Cs2KI3 (space group P-3m1), (11-20) surface, 10.5 Å film
functional: PET-OMat-S (machine-learned potential)
surface energy per unit area: 0.12 J/m2

Cu1 In1 Si1 Te4 (space group I-4, no. 82), indium-site lead, site fraction 1/5
functional: MACE-MPA-0 (machine-learned potential)
substitutional energy: 0.75 eV

F1 Se2 Sr1 Y1 (space group P4/nmm, no. 129), (100)-oriented surface, film thickness 10.1 Å
functional: PET-MAD-S 1.6+D3(BJ) (machine-learned potential)
surface energy per unit area: 0.95 J/m2

Pt4 Rh1 Ta5 (space group P4/mmm, no. 123), (101)-oriented surface, film thickness 8.3 Å
functional: r²SCAN
work function: 4.52 eV

O3 Pd1 Ra1 (space group P63mc, no. 186), neutral radium monovacancy, relative to the pure elements, supercell of 30 atoms
functional: LDA
remark: doubtful: it includes the strain energy of another functional's geometry
defect formation energy: 8.46 eV

Y2CF2, (11-20) film, about 7 Å thick (on the ordered crystal's own axes)
functional: PBEsol
ionisation energy: 3.04 eV

Pb3 Se2 Sn1 Te2 (space group Cm, no. 8)
functional: PET-OMat-S (machine-learned potential)
remark: without LO-TO splitting
highest optical phonon frequency at Γ: 123 cm-1

Ni3Sn-type Ni3In, indium-site lead, site fraction 1/6
functional: r2SCAN+rVV10
average DOS within approximately ±0.4 eV of the Fermi level: 0.854 states/eV per atom
spin polarization P close to the Fermi level: -35.80 %
maximum spin magnetic moment on a single atom: 0.269 μB

Ag2 Nb1 Pd9 (space group P4/mmm, no. 123), palladium-site indium (site 1 of 4), site fraction 1/18
functional: r2SCAN+SOC
average DOS within approximately ±0.4 eV of the Fermi level: 0.782 states/eV per atom

In1 Pt2 Sc3 (space group P4/mmm, no. 123), (101)-oriented surface, film thickness 9.4 Å
functional: HSE06
computed E_g: 0.00 eV

H2Ti6O13 (space group C2/m), neutral Ti vacancy (site 3 of 3), 42-atom cell, from the pure elements
functional: PBEsol
remark: doubtful: two programs disagree under PBEsol
defect formation energy: 12.64 eV

Cr2 Fe1 Ga1 N1 (space group P4/mmm, no. 123), neutral iron on the gallium site, supercell size: 30 atoms
functional: HSE06
net μ_spin per cell: 54.46 μB
maximum spin magnetic moment on a single atom: 3.136 μB